According to r2SCAN ΔSCF, a Zn atom (neighbours O at 1.90, 1.95, 2.01 and 2.11 Å; nearest metal Zn at 3.18 Å; 3.47 Å from the defect) at interstitial H (charge +1; as a hydroxyl; nearest metals Ga at 2.5 Å, Zn at 2.5 Å, Zn at 2.8 Å, Ga at 3.0 Å and Zn at 3.3 Å) in gallium zinc oxide (amorphous, 1 Ga per 2 Zn) (remark: not checked against measurements; a learned potential made the glass; includes a lasting rearrangement of the glass; without the cell's charged background, about 0.2 eV higher per unit of positive charge) has a Zn 2p core-level shift (CLS) from the mean Zn binding energy in the pristine film of -0.16 eV.
According to r2SCAN molecular dynamics, one impact of a neutral 50 eV Ar atom on Cl-terminated Ge(100)-(2×1) (one Cl per dimer atom) (incident along the normal, aimed at a point 0.1 Å from the middle of the widest gap between the top atoms, on a line that passes 0.09 Å from Ge 2.6 Å below the top and 1.91 Å from Ge 4.0 Å below the top, slab at 0 K, depths below the host's highest atom, negative above it) (remark: one trajectory, not a mean) has a kinetic energy of the substrate at t = 216.4 fs of 5.28 eV and a kinetic energy of the substrate at t = 342.4 fs of 4.29 eV.
According to r2SCAN-D4//ωB97X-D3(BJ), the gas-phase protolysis Rh(EtCp)(chd) + N2H4 → Rh(NH2NH)(chd) + EtCpH (EtCpH: 1-ethylcyclopentadiene, chd: 1,3-cyclohexadiene) (remark: the same calculation in ωB97M-V missed its lab check on activation energies; the saddle lies below the separated products) has a 298 K activation enthalpy for the singlet channel measured from the separated-reactant asymptote of 129.4 kJ/mol.
At the r2SCAN level, the Si-N pair (Si<sub>Al</sub>–N<sub>O</sub>) in theta-aluminium oxide (in its lowest form at each charge) (remark: its two charges lie on unlike sites or axes; not checked against measurements) shows a charge-state transition level (+/0) referenced to the VBM of 0.92 eV, a pressure coefficient of the (+1/0) transition level relative to the valence band maximum of -5 meV/GPa and a d[E<sub>C</sub> − ε(+1/0)]/dP of 50 meV/GPa.
At the transition-state theory with Eckart tunneling on PW6B95-D3(BJ)//ωB97X-D3(BJ) level, the vapor-phase conversion of TaH(CH<sub>3</sub>)<sub>3</sub>Cl and SiH<sub>4</sub> into TaH<sub>2</sub>(CH<sub>3</sub>)<sub>3</sub> and SiH<sub>3</sub>Cl by exchange of ligands (remark: not checked against measurements) shows a base-10 logarithm of the limiting high-pressure rate constant k<sub>∞</sub> in cm³ molecule⁻¹ s⁻¹ at 100 °C of -25.1, a base-10 logarithm of the limiting high-pressure rate constant k<sub>∞</sub> in cm³ molecule⁻¹ s⁻¹ at 200 °C of -22.7, a base-10 logarithm of the limiting high-pressure rate constant k<sub>∞</sub> in cm³ molecule⁻¹ s⁻¹ at 300 °C of -21.1 and a base-10 logarithm of the limiting high-pressure rate constant k<sub>∞</sub> in cm³ molecule⁻¹ s⁻¹ at 400 °C of -19.9.
According to PBEsol, F diffusion along the Σ19 (116)[1-10] symmetric tilt grain boundary in bcc W (remark: the same calculation in r2SCAN missed its lab check) has a total activation energy for diffusion along [1-10] of 0.83 eV, a total activation energy for diffusion along [33-1] of 3.21 eV, a minimum activation energy over directions, referenced to bulk diffusion of -0.21 eV and an activation energy in the easiest direction minus the bulk value, plus the segregation energy of -3.95 eV.
At the RPBE//rev-vdW-DF2 level, the elementary step CCF* + * → CF* + C* on Ir(100) (remark: not checked against measurements) shows a reaction energy with each species adsorbed separately of -0.77 eV.
At the RPBE level, substitutional Ru on the Si sublattice at the Σ5 (310)/[001] STGB in fluorite NiSi<sub>2</sub> (one solute atom per 0.92 nm²) (remark: not checked against measurements) shows a min E<sub>seg</sub> vs. substitutional solute in bulk NiSi<sub>2</sub> (E<sub>seg</sub> < 0: segregation favored) of -0.39 eV.